formula	symmetry	system	functional	¹⁷O quadrupole coupling constant [MHz]	N↑ − N↓ in the atom's Voronoi cell [electrons]
MgO	Fm-3m	vacancy of Mg next to a vacancy of O, charge -1, spin 1/2, about C4v symmetry, nucleus: O with 6 Mg at 2.09 to 2.11 Å, 4.67 Å from the atom with the most spin, mean of 4 alike	r2SCAN on HSE06 geometries	-0.04	0.001